DFT results

1. amorphous In-Zn mixed oxide with a molar In-to-Zn ratio of 5:1, O atom (bonded to 3 In and 1 Zn; 3.27 Å from the defect) at an O vacancy with one H 2.1 Å away (charge -1; as H on metal; the missing O was bonded to 3 In; the metals nearest to the vacant site are In at 1.7 Å, In at 1.8 Å, In at 2.2 Å, In at 3.6 Å and In at 3.9 Å): LAK on r2SCAN geometries (remark: such values missed their lab check; a learned potential made the glass; the structure isn't a minimum in HSE06; metals trap two of the electrons, and in HSE06 such forms are almost never as stable as charge +1) nuclear quadrupole coupling constant C_Q of ¹⁷O 1.84 MHz
2. amorphous In-Zn mixed oxide with a molar In-to-Zn ratio of 1:2, In atom (bonded to 5 O; 3.18 Å from the defect) at an O vacancy holding two H (charge 0; as two H on metals; the missing O was bonded to 2 In and 2 Zn; nearest metals Zn at 1.9 Å, In at 2.4 Å, Zn at 2.6 Å, In at 2.8 Å and Zn at 3.0 Å): r²SCAN (remark: such values missed their lab check, which had only other elements; a learned potential made the glass) indium-115 quadrupolar coupling C_Q 276 MHz, η_Q 0.89
3. ZrHfO4 [Pc], O-site S, polar orthorhombic phase, Hf and Zr in alternate (001) planes, charge +3, spin 1/2, on the O site with 2 Hf and 1 Zr at a mean 2.11 Å, about C1 symmetry, nucleus: O with 1 S at 1.64 Å, 2 Hf at 2.22 to 2.31 Å and 1 Zr at 2.53 Å, 1.64 Å from the atom with the most spin: r2SCAN on HSE06 geometries (remark: this charge is never the stable one) oxygen-17 quadrupole coupling constant (QCC) -9.72 MHz, site spin magnetisation (Voronoi-cell integration) 0.050 electrons
4. Si–O hydrolysis assisted by NH3(aq) in borosilicate glass modeled as the Si(OH)3–OB(OH)2 cluster, plus 3 explicit H2O, etchant conc. 1 M, proceeding associatively: ωB97M-V/SMD//B3LYP-D4 (remark: this method missed its lab check) gas-phase electronic term ΔE‡_gas of the Gibbs energy of activation at 25 °C -4.8 kJ mol⁻¹, implicit-solvent correction to the activation free energy at 25 °C -23.0 kJ mol⁻¹, zero-point component ΔE_ZPE of the Gibbs activation energy at 25 °C 20.2 kJ mol⁻¹, thermal enthalpy component of the free energy barrier at 25 °C -6.2 kJ mol⁻¹, entropic barrier −TΔS‡ at 25 °C 67.4 kJ mol⁻¹
5. the third transition state in the aqueous cleavage of the Si-O bond of Si(OH)2-O in the ring Si(OH)2O(SiH2O)3 (a cluster model of SiO2) by two HF, 3 further explicit waters, etchant at 1 mol/L, its parts already together, associative path; at this point: Si-O breaks and 4 H transfers: ωB97M-V/SMD//B3LYP-D4 Wiberg bond index (WBI) for the Si-O bond to the departing group 0.43, intrinsic atomic orbital partial charge on the central silicon atom 1.91 e, IAO atomic charge on the departing O atom -0.94 e
6. metathesis reaction MoF5 + AlI3 → MoF4I + AlFI2 in the gas phase: ωB97X-D3(BJ) change in entropy from reactants to products at 298 K and 1 bar 5.3 J/(mol K), zero-point energy correction to the reaction enthalpy 1.2 kJ mol⁻¹
7. silicon substituted for carbon near the interface of SiO2 with the (1-100) face of 4H-SiC, 2.1 Å into the 4H-SiC from interface 2, at a site bonded to 4 Si, Fermi level at the VBM of 4H-SiC, against Si and graphite: HSE (remark: one site in one model; not checked against measurements) E_f (q = +1) 4.04 eV, E_f (q = 0) 4.39 eV
8. ferroelectric orthorhombic HfO2, Hf-site Y, charge 0, spin 1/2, about C1 symmetry, nucleus: Hf with 7 O at 2.05 to 2.20 Å, 3.18 Å from the atom with the most spin: HSE (remark: a lower, rearranged state exists; the defect's images may have set the spin's place; the electron may be partly the host's own) site spin magnetisation (Voronoi-cell integration) -0.006 electrons, d-orbital spin population in the atom's PAW sphere -0.006 electrons
9. Pd_Si in IrSi(011) (Si termination, depth 1.5 Å), lattice constants ordered b < a < c: rev-vdW-DF2 (remark: this method missed its lab check on pure metals; a whole plane shifted sideways, so it may depend on the slab's size) Pd-for-Si substitution energy vs. solid palladium and silicon 2.62 eV
10. Ni2Si [Pnma], P trapped at a vacancy of Si, P next to 9 Ni, including the vacancy's formation, P taken from P2 gas, removed Si referred to the pure element: r2SCAN+rVV10 on rescaled r2SCAN geometries (remark: not checked against measurements) solution energy E_sol excluding zero-point energy -0.74 eV, solution energy E_sol with r²SCAN ZPE -0.71 eV
11. amorphous phase of In-Ga-Zn-O with 3:1:1 cation stoichiometry, O atom (bonded to 3 In and 1 Zn; 2.83 Å from the defect) at interstitial H (charge -1; as a hydroxyl; nearest metals In at 2.3 Å, Zn at 2.3 Å, Zn at 2.6 Å, In at 2.7 Å and In at 2.8 Å): HSE06 on r2SCAN geometries (remark: such values missed their lab check; a learned potential made the glass; it may ionize in a larger cell; metals trap two of the electrons, and in HSE06 such forms are almost never as stable as charge +1) nuclear quadrupole coupling constant C_Q of ¹⁷O 2.63 MHz
12. Pca2₁ Hf0.75Zr0.25O2 with 6.25% Ga on cation sites, compensated by vacancies on 1.56% of O sites, zero stress, one Hf23Zr7Ga2O63 SQS supercell, coherent switching path through the t-phase: r²SCAN (remark: not checked against measurements; the tetragonal structure is distorted) ΔE_sw (switching barrier) 47.8 meV per formula unit, energy difference between the reversed and initial states at fixed dopant positions 32.9 meV per formula unit, switched charge density along c divided by two (P_s) 43.1 μC/cm²